First-principles data

| formula | space group | method | result |
|---|---|---|---|
| Ca4RhBi | C2/c, monoclinic | r²SCAN | relative change in magnetic moment per unit volumetric strain, (dM/M)/(dV/V) -1.30; bulk modulus −V(∂P/∂V) 27.3 GPa |
| AgGaAl4 | P2/c, monoclinic | r²SCAN | lightness (L*) 95; a* value 0.00; b* value 0.00; chroma C* 0.00 |
| Ba2IrPdN | P4/mmm, tetragonal | r²SCAN+rVV10 | closest Ir–N contact distance 1.86 Å; closest Ba–N contact distance 2.86 Å; closest Ba–Pd contact distance 3.41 Å |
| La4CuAl | P21/m, monoclinic | r²SCAN | closest La–Cu contact distance 2.79 Å; closest La–Al contact distance 3.25 Å |
| BaPd2O4 | I41/a, tetragonal | r²SCAN | G-modulus 25.3 GPa; tensile modulus 69.8 GPa; Poisson's ratio σ 0.38; density 6.73 g/cm^3; bulk modulus −V(∂P/∂V) 90.7 GPa; A^U 5.9 |
| SrCaCuO3 | Imm2, orthorhombic | r²SCAN+U | mean Bader charge on strontium atoms 1.55 e; mean Bader charge on calcium atoms 1.57 e; mean Bader charge on copper atoms 0.95 e; mean Bader charge on oxygen atoms -1.36 e |
| Ca3Ni3Cu | Cmcm, orthorhombic | r²SCAN | bulk modulus B_0 63 GPa |
| U2Np3ScP6 | C2/m | r²SCAN | closest Sc–P contact distance 2.76 Å; closest U–P contact distance 2.82 Å; closest Np–P contact distance 2.86 Å |